Calculated properties

| Formula | Symmetry | Theory | Bulk elastic modulus [GPa] |
|---|---|---|---|
| NiPt2Sn3 | P63/mmc | r²SCAN | 138 |
| La3InO6 | Cmc21 | r2SCAN+rVV10 | 123 |
| trigonal GeSi<sub>35</sub>C<sub>36</sub> | P3m1, no. 156 | r²SCAN | 227 |
| trigonal tungsten sulfoselenide | P-3m1, no. 164 | r2SCAN+rVV10 | 55 |
| Ba2LaIn4B4N4 | P-6m2 | r²SCAN | 63 |
| Ba2PbGe2O7 | P-1 | r2SCAN+rVV10 | 61 |
| monoclinic NiCu<sub>47</sub>Ge<sub>6</sub> | Pm, no. 6 | GGA-PBEsol | 158 |
| cubic Cs<sub>3</sub>Ge<sub>8</sub>Si<sub>15</sub> | Pm-3n, no. 223 | r²SCAN | 66 |